First-principles data

When SrCaPd2Zn (space group Imm2) is calculated with r2SCAN+rVV10, the electronic density of states near the Fermi level (within about 0.2 eV) is 0.401 states/eV per atom.

When B5N2P2As (space group I-4m2) (-3% uniaxial strain along [001], other dimensions held) is calculated with DFT-r2SCAN, the energy relative to the unstrained structure is 12.75 meV/atom and the uniaxial stress (+ tensile, − compressive) is -13.95 GPa.

When WC-type TaC is calculated with MGGAC, the theoretical VBM–CBM gap is 0.0 eV.

We ran HISS on Ca2Pd4SiGeAs2 (space group Amm2) and found that its electronic density of states near the Fermi level (within about 0.4 eV) is 0.316 states/eV per atom.